Simulation summary

Within PBEsol, zinc-blende MgSe [F-43m] (+2.4% shear strain between [001] and [110]) is found to have an energy relative to the unstrained cell of 1.044 meV/atom and a shear stress of 0.535 GPa. W2ZrTa3C3 [P3m1] was studied in HISS, where its density of states within about 0.2 eV of the Fermi level equals 0.359 states/eV per atom. Within PET-OMat-S (machine-learned potential), ZrCo2Ge2 [I4/mmm] is found to have a shear modulus (Hill average) of 68.32 GPa, a Young's modulus (Hill average) of 178.9 GPa, an elastic constant C11 of 223.6 GPa, an elastic constant C12 of 117.3 GPa, an elastic constant C13 of 121.3 GPa and an elastic constant C33 of 245.0 GPa. Within r2SCAN, MgRb2Cl2Br2 [I4/mmm] is found to have a calculated smallest direct gap of 5.188 eV. Within LDA, LiHgSBr [P3m1] is found to have a volume of 24.4 Å³/atom. Within r2SCAN+D4, zinc(II) oxide [P6_3mc] (biaxial ε∥ = +0.5%, (11-20) plane) is found to have a volume of 11.8 Å³/atom. Within HSE06, Rh3V2Nb [P4/mmm] is found to have a density of states within about 0.2 eV of the Fermi level of 0.853 states/eV per atom. Rh3RuMo2Si2 [I4mm] (-2.4% [110] uniaxial strain, lateral dimensions fixed) was studied in r2SCAN, where its density of states within about 0.2 eV of the Fermi level equals 0.424 states/eV per atom, its energy relative to the unstrained cell equals 13.85 meV/atom and its uniaxial stress, positive in tension equals -14.31 GPa. Sn3InAg4Sb4 [Pm] was studied in PBEsol, where its formation energy equals 0.04 eV/atom. AlTa2C [R3m] was studied in r2SCAN, where its density of states within about 0.2 eV of the Fermi level equals 0.305 states/eV per atom and its mean Fermi velocity equals 6.091 10⁵ m/s. Y2La3Mg [P4/mmm] (+1.5% [110] uniaxial strain) was studied in OFR2, where its volume equals 33.2 Å³/atom. Fe3Co2 [C2/m] (biaxial ε∥ = -1.2%, (001) plane) was studied in optB88-vdW, where its net magnetic moment equals 2.21 μB/atom. Within MACE-MPA-0 (machine-learned potential), HgGa3Ni2Co2 [Fmmm] is found to have a shear modulus (Hill average) of 39.70 GPa, a Young's modulus (Hill average) of 109.5 GPa, a highest zone-centre vibration of the computed cell of 260.6 cm⁻¹, an energy of mixing from CoNiGa2 and CoNiHg2 in the P4/mmm structure of 65.05 meV/atom, a Poisson's ratio (Hill average) of 0.379 and a longitudinal speed of sound in a polycrystal of 4.482 km/s. Within BLYP, Ir2Nb [I4/mmm] is found to have a lowest optical phonon at the zone centre (negative if imaginary) of 42.10 cm⁻¹. Sr4Te3 [R-3m] (+2% [11-20] uniaxial strain) was studied in B3LYP, where its volume equals 43.2 Å³/atom. FeTi2Hf [Immm] was studied in MACE-MPA-0 (machine-learned potential), where its shear modulus (Hill average) equals 55.47 GPa, its Young's modulus (Hill average) equals 146.8 GPa, its Poisson's ratio (Hill average) equals 0.324, its longitudinal speed of sound in a polycrystal equals 4.992 km/s, its transverse speed of sound in a polycrystal equals 2.550 km/s and its elastic Debye temperature equals 337.1 K.